With r²SCAN+U, we obtain for InAlVF$_6$(2$\bar{1}$$\bar{1}$4) (No. 149) (top layer F, then InAlVF$_4$) a sphere-integrated magnetic moment of the topmost vanadium atoms of 2.18 Bohr magnetons. Calculations on the (201) surface of C16H12CoN6S2 (C2/c) (ending in H over S (out of C2HNS), H (out of C2HNS), C (out of CH), C2H, H (out of CHN), half a plane of H2N2, CN (out of CHN), C, H (out of CH), C, H, C2NS (out of C2HNS), Co, C2HN (out of C2HNS) and C) with r²SCAN+rVV10 yield a sphere-integrated magnetic moment of the topmost cobalt atoms of 2.43 Bohr magnetons. Calculations on the (110) surface of double perovskite Ba2MnWO6 (Fm-3m) (ending in 2 O over Ba2MnWO2) with r²SCAN+U yield a sphere-integrated magnetic moment of the topmost manganese atoms of 3.95 Bohr magnetons. Calculations on filled beta-manganese Mo$_3$Co$_2$N(1 0 0) (top layer Mo, then Co) with r2SCAN yield a sphere-integrated magnetic moment of the topmost cobalt atoms of 1.65 Bohr magnetons. Calculations on Ti$_2$CrPt(1 0 0) (No. 123) (top layer half a plane of Ti, then CrPt) with r2SCAN yield a sphere-integrated magnetic moment of the topmost titanium atoms of 0.82 Bohr magnetons. Calculations on MnIr$_6$Al$_5$(0 1 0) (No. 65) (top layer Ir$_2$Al$_2$, then MnIr$_2$Al) with r2SCAN yield a sphere-integrated magnetic moment of the topmost manganese atoms of 3.54 Bohr magnetons. Calculations on V$_2$Se$_3$(2 0 $\bar{1}$) (No. 12) (top layer Se, then Se and Se) with r²SCAN+rVV10 yield a sphere-integrated magnetic moment of the topmost vanadium atoms of 0.81 Bohr magnetons. With r2SCAN, we obtain for Ni$_3$Ir$_2$(10$\bar{1}$1) (No. 166) (top layer half a plane of Ni, then Ni and Ir) a sphere-integrated magnetic moment of the topmost nickel atoms of 0.94 Bohr magnetons and a sphere-integrated magnetic moment of the topmost iridium atoms of 0.45 Bohr magnetons. Calculations on Co$_2$GaAl(1 1 0) (No. 225) (top layer Co$_2$GaAl, then Co$_2$GaAl) with r2SCAN yield a sphere-integrated magnetic moment of the topmost cobalt atoms of 1.38 Bohr magnetons. With r2SCAN, we obtain for UPt$_4$Au(1 0 0) (No. 216) (top layer half a plane of U, then 2 Pt) a sphere-integrated magnetic moment of the topmost uranium atoms of 1.97 Bohr magnetons. With r²SCAN+U, we obtain for orthorhombic gallium iron oxide(0 1 0) (top layer O, then half a plane of O and Fe) a sphere-integrated magnetic moment of the topmost iron atoms of 3.70 Bohr magnetons. With r²SCAN+U, we obtain for Cr(BF$_4$)$_2$(1 0 $\bar{1}$) (No. 15) (top layer F, then F and B) a sphere-integrated magnetic moment of the topmost chromium atoms of 3.15 Bohr magnetons.